First-principles data

According to r2SCAN molecular dynamics, one impact of a neutral 25 eV Ar atom on α-quartz SiO2(0001) with 9.7 geminal silanols/nm² and 2.8 added HCl/nm² (incident along the normal, on a line that passes 1.88 Å from Cl 2.1 Å above the top and 0.48 Å from H 0.6 Å above the top, slab at 0 K, depths below the host's highest atom, negative above it) (remark: the total energy wasn't well conserved; one trajectory, not a mean) has a kinetic energy of the slab (at 39 fs) of 4.64 eV, a kinetic energy of the slab (at 41.3 fs) of 6.30 eV, a kinetic energy of the slab (at 87.5 fs) of 9.54 eV, a kinetic energy of the slab (at 157.7 fs) of 9.17 eV, a kinetic energy of the slab (at 232.4 fs) of 7.92 eV and a kinetic energy of the slab (at 324.6 fs) of 7.07 eV.
According to optB88-vdW//rev-vdW-DF2, CH3OH* → CH2OH* + H* on Ru(0001) at a p-cymene precoverage of 0.6 nm⁻² (1.59 nm² cell, cymene: p-cymene) (remark: the same calculation in rev-vdW-DF2 missed its lab check on clean surfaces' barriers; the clean surface's cell may differ in width) has an energy of the transition state less that on the clean surface, both relative to the gas of 0.07 eV.
According to DFT (r2SCAN), C_As at the B core of the 30° Shockley partial dislocation in boron monoarsenide (BAs) (F-43m, cubic) (Burgers vector 1/6⟨112⟩, line along ⟨110⟩, glide plane (111), core structure: glide set, with its core atoms paired along the line, one defect per 13.5 Å of line) has a distance from C to its nearest atom (in the bulk, charge -1) of 1.72 Å and a Löwdin charge of C (in the bulk, charge -1) of -0.32 e.
According to hybrid DFT (HSE06), interstitial Cl in MgZnSe2 (P-4m2) (an ordered alloy) (remark: a lower state may be missing; the host's gap may be too narrow; the guest may have taken a host atom's site; this method missed its lab check) has a transition level above valence band (+1/-1) of 1.61 eV and a transition level below conduction band (+1/-1) of 1.33 eV.
At the r2SCAN with HSE06 band edges level, Re substituting for Al in Al7BN8 (Cm, monoclinic) (an ordered alloy, on the 4b site with 4 N neighbours at a mean 1.90 Å) (remark: spin-orbit coupling matters here, and is left out; less sure for a partly filled d or f shell; an unsure finite-size correction; the host's gap may be too narrow) shows a transition level above valence band (+4/+3) of 0.67 eV, a transition level below conduction band (+4/+3) of 4.41 eV, a transition level above valence band (+3/+2) of 1.51 eV and a transition level below conduction band (+3/+2) of 3.58 eV.
According to PBEsol on r2SCAN geometries, F on O's site (2.1 Å into the amorphous HfO2 from the electrode's outer plane; nearest its centre are F at 0.0 Å, Hf at 2.0 Å and Hf at 2.2 Å) in a stack of junction of amorphous HfO2 and amorphous SiO2 between TiN(001) slabs with its oxygen content raised by 1.7 atoms per square nanometer (remark: atoms' shifts narrowly missed their lab check; one small model of the interface; the stack has a lower, rebuilt form) has an initial-state Ti 2p binding-energy shift caused by the defect (mean over 2 atoms 3.5 Å from the defect's centre) of -0.01 eV.
At the r2SCAN-D4//ωB97X-D3(BJ) level, the gas-phase protolysis Ni(CH2CHCH2)Cp + CH3CH(CH3)OH → Ni(CH3CH(CH3)O)Cp + CH3CHCH2 (remark: the same calculation in ωB97M-V missed its lab check on transition metals' reaction enthalpies) shows a reaction enthalpy at 298 K of 40.3 kJ/mol.
At the DD-PBE0 on HSE06 geometries level, a vacancy–vacancy defect pair (V_O–V_O) in rutile germanium oxide (charge +1, spin 1/2, about C2h symmetry, nucleus: O with 3 Ge at 1.85 to 1.95 Å, 3.14 Å from the atom with the most spin, mean of 4 alike) shows an isotropic ¹⁷O hyperfine coupling a of -10.4 MHz, an axial ¹⁷O hyperfine coupling b (A∥ = a + 2b) of -1.92 MHz, a quadrupole coupling eQVzz/h of ¹⁷O of 7.33 MHz and a net spin on the atom (in its Voronoi cell) of 0.016 electrons.
According to HISS, a-In-Sn-O (In:Sn = 9:1) containing an H_i defect (153-atom sample no. 2, Fermi level at the conduction band minimum, against ½H2) (remark: a learned potential made the glass; the activation energy is too high, to judge by measurements on In-Ga-Zn oxides) has a lowest formation energy plus long-range migration barrier (charge +1) of -0.16 eV.
At the hybrid DFT (HSE06) level, an N vacancy with added 2 F near the interface of SiO2 on the polar faces of GaN (1.3 Å into the GaN from interface 1, the Ga face, (0001), of GaN against SiO2) (remark: one site in one model; this method missed its lab check) shows a transition level above valence band of GaN (+1/-1) of 2.79 eV.
At the r2SCAN+rVV10 level, one N atom on free-standing monolayer h-BN with a four-atom hole (one N and its three neighbours) (remark: not checked against measurements; roughly relaxed, and needn't be a minimum or a saddle) shows an energy relative to the free atom (held at the neck of the widest channel) of 0.53 eV.
At the DD-PBE0 on HSE06 geometries level, Mo substituting for Sn in rutile tin(IV) oxide (charge 0, spin 1, about C2h symmetry, nucleus: O with 1 Mo at 2.01 Å and 2 Sn at 2.09 Å, 2.01 Å from the atom with the most spin, mean of 2 alike) shows an isotropic ¹⁷O hyperfine coupling a of 3.82 MHz, an axial ¹⁷O hyperfine coupling b (A∥ = a + 2b) of 1.70 MHz, a quadrupole coupling eQVzz/h of ¹⁷O of 4.31 MHz and a net spin on the atom (in its Voronoi cell) of 0.019 electrons.
At the r2SCAN+rVV10 level, the reaction Si-Si + HCl → Si-Cl + H-Si of one molecule with one Si-Si bond in Si52N56H16 supercell representing Si-rich amorphous SiN:H with 13 at% H (at one 2.43 Å bond picked for a low transition state, with the attacked Si bonded to 1 H, 2 N and 1 Si, and the leaving Si to 3 N and 1 Si at angles of 91°, 98° and 145° to the bond, with the molecule beside it, before it reacts) (remark: the glass is a bond-switching model) shows a Bader charge of the attacked Si of 2.28 e, a Bader charge of the leaving Si of 2.20 e, a Bader charge of the molecule's Cl of -0.42 e and a Bader charge of the transferred H of 0.36 e.
At the DFT (r2SCAN) level, platinum cobaltate (PtCoO2) (R-3m, rhombohedral) (delafossite structure, in shear on (0001) along [0-110], other stresses relaxed) (remark: run without spin, though a magnetic state lies lower at the highest stress) shows a strain normal to the plane (at 1.4% shear strain) of 0.0 %, a strain normal to the plane (at 3.5% shear strain) of 0.0 %, a strain normal to the plane (at 7% shear strain) of -0.2 %, a strain normal to the plane (at 10.5% shear strain) of -0.3 %, a strain normal to the plane (at 14% shear strain) of -0.6 % and a strain normal to the plane (at 17.5% shear strain) of -0.9 %.
According to DFT-PBEsol, perovskite BaZrO3 with 2 Sn for Zr in 8 formula units (one quasi-random cell, stress-free, space group Cmcm, pseudocubic axes a ≤ b ≤ c) (remark: the same calculation in PBEsol on the r2SCAN+rVV10 structure missed its lab check; its symmetry isn't settled) has an optical permittivity along a of 4.85, an optical permittivity along b of 4.85 and an optical permittivity along c of 4.83.
At the harmonic transition-state theory on r2SCAN+rVV10//rev-vdW-DF2 level, dissociation of adsorbed SiH2I2 into SiH2I* and I* on Si-terminated NbSi2(10-12) bearing 7.8 CH3O per nm² (1.53 nm² cell) (remark: the same calculation in rev-vdW-DF2 missed its lab check on clean surfaces' barriers; the surface itself rearranges; the layer rearranges into a higher form than its reference, and a lower one may exist; an adsorbed state may be short-lived; the saddle has no imaginary mode on a rigid slab) shows a log10 of the backward rate constant in s⁻¹ (300 °C, per site at unit coverages) of -6.1.
According to r2SCAN+rVV10//rev-vdW-DF2, the reaction Si3H8* → SiH3SiH2* + SiH3* on Si-terminated tetragonal WSi2(112) precovered with 8.0 Cl per nm² (1.24 nm² cell) (remark: the same calculation in rev-vdW-DF2 missed its lab check on clean surfaces' barriers; the layer has a lower arrangement that the search missed; the surface itself rearranges; counts from the reactant's rearranged layer; the top may be too high, as its layer is in a higher form than the reactant's; may include a further rebuilding of the surface) has an energy of the transition state relative to the gas-phase reactant of 1.62 eV and an energy of the transition state less that on the clean surface, both relative to the gas of 1.71 eV.
At the RPBE//r2SCAN+rVV10 level, the reaction O-H* + RuCp2 → O-Ru(C5H5)* + CpH (first ligand exchange) on monoclinic HfO2(-111) with hydroxyl coverages of 2.3 OH/nm² (terminal) and 2.3 OH/nm² (bridging) (1.31 nm² cell) (remark: r2SCAN+rVV10 missed its lab check on barriers; the path ends above the lowest product, and the step's own rise may be far lower; the reference surface relaxed to a lower form) shows an overall barrier (largest rise from any state to a later one, desorption included) of 2.36 eV.
According to DFT (r2SCAN), substitutional Ca in diamond (carbon) (charge +2, 2 unpaired electrons) (remark: rough, as its spin state depends on the k-points) has a distance from Ca to C (the 3 nearest C) of 1.99 Å, a stretching force constant between Ca and C (the 3 nearest C) of 18.7 eV/Å², a distance from Ca to C (the 4th nearest C) of 2.01 Å and a stretching force constant between Ca and C (the 4th nearest C) of 18.2 eV/Å².
According to transition-state theory on r2SCAN+rVV10, the etch step (*N)Si(OH)3 + H2O(g) + H2O(g) → *NH + H2O(g) + Si(OH)4(g) (H2O breaking the last Si-N back bond, with a second H2O as the proton's relay; once the site has reacted with 2 H2O; the site also has a dative bond to *NH2) on β-Si3N4(10-10) with 4.5 × 10¹⁴ NH2/cm² and 4.5 × 10¹⁴ NH/cm² (1.32 nm² cell) (remark: this method missed its lab check on barriers; a barrierless path may exist; a higher saddle may lie on the way; a lower path may exist) has a log10 of the rate constant of crossing the barrier in s⁻¹ (from the adsorbed state, 25 °C) of -4.6, a log10 of the rate constant of crossing the barrier in s⁻¹ (from the adsorbed state, 250 °C) of 2.7 and a log10 of the rate constant of crossing the barrier in s⁻¹ (from the adsorbed state, 600 °C) of 6.5.
At the r2SCAN+rVV10 level, the Mo(110)/wz-Al0.67Sc0.33N(0001)/Mo(110) heterostructure under short-circuit conditions (8 cation planes thick, ordered alloy with zigzag chains of the rarer cation, bcc Mo strained to fit the film, abrupt single-domain model, with Ta in place of the metal of the electrode's first plane at its top interface, polarized away from the top interface, at the interface that the polarization points toward) (remark: not checked against measurements) shows an areal density of contacts from the film's N to the electrode's Mo of 1.2 per nm², a shortest length of contacts from the film's N to the electrode's Mo of 2.61 Å, a mean length of contacts from the film's N to the electrode's Mo of 2.61 Å, an areal density of contacts from the film's Al to the electrode's Mo of 19.3 per nm², a shortest length of contacts from the film's Al to the electrode's Mo of 2.75 Å and a mean length of contacts from the film's Al to the electrode's Mo of 3.00 Å.
According to r2SCAN+rVV10, α-In2Se3-prototype monolayer AlGaSSe2 (top to bottom Se-Ga-S-Al-Se) (relaxed from a polar start, fourfold metal below and sixfold above) (remark: not checked against measurements; the polar form has no barrier to reversal; another form is lower than the polar one) has a calculated band gap of 1.7 eV.
According to RPBE on r2SCAN geometries, vanadium diffusion via vacancies in tantalum(III) nitride (TaN) (P-62m, hexagonal) (on Ta's site, paired with a vacancy of Ta) (remark: not checked against measurements; activation energies built on it missed their lab check) has a migration barrier (within the (001) plane) of 3.76 eV, a upper bound on the migration barrier (in all three dimensions) of 4.56 eV and a top of the highest hop in which the guest moves (above the lowest guest-vacancy pair) of 2.50 eV.
According to hybrid DFT (HSE06), W on Ga's site in zinc-blende GaP (F-43m) (charge +1, spin 1, about Td symmetry, nucleus: P with 1 W at 2.36 Å and 3 Ga at 2.40 Å, 2.36 Å from the atom with the most spin, mean of 4 alike) (remark: the isotropic part lacks core polarization) has a principal ³¹P hyperfine value (smallest in size) of -46.5 MHz, a principal ³¹P hyperfine value (middle in size) of -46.5 MHz and a principal ³¹P hyperfine value (largest in size) of -58.9 MHz.